r²SCAN run on ZnHg₃Te₄ (space group P4̄3m) finished: formation enthalpy = -0.3 eV/atom
r²SCAN run on MgPb₂S₃ (space group Immm) finished: effective mass of electrons = 0.27 mₑ
LDA run on Ni₃Sn(100) surface (space group I4/mmm), film 5.6 angstroms in thickness finished: mean density of states in a window of roughly ±0.2 eV centred on E_F = 1.295 states/eV per atom
HSE06 run on Y5Ag (space group P4/mmm), (110) surface, 7.5 Å film finished: electron work function = 2.8 eV
optB88-vdW run on Pb₄SnSeTe₄(112̄0) surface (space group R3̄m), film 4.5 angstroms in thickness finished: valence band maximum below the vacuum level = 4.7 eV
BEEF-vdW run on Ag₃Zn₄Al₄ (space group P1̄), neutral antisite Zn on the Al sublattice (next to 4 Ag, 3 Al and 5 Zn), 33-atom supercell, referenced to the pure elements (remark: doubtful: it includes the strain energy of another functional's geometry) finished: formation energy E_f = -0.1 eV
AM05 run on LaFe₂PN (space group Cmcm) (remark: doubtful: it includes the strain energy of another functional's geometry) finished: formation enthalpy = -1.0 eV/atom
LDA run on Ca₂RhIr₃Sn₄ (space group C222), Pb-on-Sn substitution (site 2 of 3), 1 in every 12 substituted (remark: doubtful: it includes the strain energy of another functional's geometry) finished: substitution energy = 1.1 eV
rigid-ion Morse (force field) run on BaMgO2 (space group P4/nmm), (100) surface, 7.8 Å film finished: surface energy σ = 1.1 J m-2
rVV10 run on Ge₆SnSe₈ (space group R3̄) (remark: without LO-TO splitting) finished: ω_max(Γ) = 206 cm-1
PBEsol run on MgZn₂S₂Se (space group Cm), neutral antisite S on the Se sublattice, 36-atom supercell, referenced to the pure elements finished: formation energy E_f = -0.3 eV
PBEsol run on TaZn₈ (space group I4/mmm) finished: atomic volume = 14 A^3/atom
LDA run on Ta₂CrFe₂Ru (space group C2/m) (remark: doubtful: it includes the strain energy of another functional's geometry) finished: Ta₂CrFe₃–Ta₂CrRu₃ mixing energy (R3̄m endmembers as reference) = 5.247 meV atom⁻¹
r²SCAN+SOC run on Al₂PAs (space group C2/m), neutral vacant P site, supercell of 32 atoms finished: mean density of states in a window of roughly ±0.4 eV centred on E_F = 0.123 states/eV per atom
LDA run on In₂GaAlN₄ (space group P4̄2m), neutral vacant Ga site, 32-atom supercell, referenced to the pure elements (remark: doubtful: it includes the strain energy of another functional's geometry) finished: formation energy E_f = 7.8 eV
r²SCAN run on Hf3Ir2Au3 (space group P-62m) (remark: doubtful) finished: mean density of states in a window of roughly ±0.4 eV centred on E_F = 0.453 states/eV per atom